Calculated properties

hexagonal HfZr5Se6 (P-62m, no. 189) | TM | formation energy: -1.04 eV per atom
Sr2Zr3O8 (C2/m), at 4 GPa | DFT-HSE06 | lattice constant a: 11.65 Å | lattice constant b: 6.510 Å | lattice constant c: 5.440 Å | density: 4.972 g/cm³ | mean distance to the nearest neighbour: 2.118 Å | shortest distance from Zr to its first shell of neighbours: 2.033 Å
MgHg3S2Se2 (Fmm2) | PET-OMAD-S (machine-learned potential) | bulk modulus: 53 GPa
hexagonal Sn2ZnN (P63/mmc, no. 194) | DFT-r2SCAN | shear modulus (Hill average): 20.68 GPa | Young's modulus (Hill average): 56.16 GPa | elastic constant C11: 94.47 GPa | elastic constant C12: 66.74 GPa | elastic constant C13: 47.24 GPa | elastic constant C33: 86.29 GPa
BeCu2SiS4 (Ama2) | HISS (remark: doubtful: it includes the strain energy of another functional's geometry) | energy relative to the I-42m order: 0.695 meV/atom
HfTiAg10 (I4/mmm) | DFT-r2SCAN | volume: 17.6 Å³ per atom
hexagonal HfTiGe (P-62m, no. 189), -1% uniaxial strain along [11-20] | DFT-r2SCAN | volume: 17.5 Å³ per atom
Cu3SbS4 (Amm2), Ima2 order | OFR2 (remark: doubtful: it includes the strain energy of another functional's geometry) | energy relative to the P-43m order: 41.25 meV/atom
rhombohedral Ca2PbBiO6 (R3, no. 146) | DFT-r2SCAN | lattice constant a: 5.815 Å | lattice constant c: 15.03 Å | density: 6.703 g/cm³ | mean distance to the nearest neighbour: 2.205 Å | shortest distance from Pb to its first shell of neighbours: 2.171 Å | longest distance from Pb to its first shell of neighbours: 2.273 Å
orthorhombic ordered Ba0.5Sr0.25Ca0.25S (Imma, no. 74) | PET-OMat-S+D3(BJ) (machine-learned potential) | volume: 28.5 Å³ per atom
MgCd3SeTe3 (Amm2) | MACE-MPA-0 (machine-learned potential) | formation energy: -0.62 eV per atom
monoclinic Pb3ZnSe3Te (Pm, no. 6) | DFT (LDA) (remark: doubtful: it includes the strain energy of another functional's geometry) | formation energy: -0.32 eV per atom
tetragonal SmAg2Ge2 (I4/mmm, no. 139) | DFT-PBEsol | magnetic moment: 1.14 μB per atom
MnFe5CoGe (Pm) | DFT-HSE06 (remark: doubtful: it includes the strain energy of another functional's geometry) | formation energy: 0.05 eV per atom
orthorhombic MgCo2AsP (Fmm2, no. 42), Fmm2 order | DFT-r2SCAN | density: 5.955 g/cm³ | mean distance to the nearest neighbour: 2.354 Å | lattice constant a: 5.485 Å | lattice constant b: 16.38 Å | lattice constant c: 9.237 Å
triclinic ordered Mg1.5Zn0.5PbS2Se (P1, no. 1) | PET-OMat-S (machine-learned potential) | volume: 27.1 Å³ per atom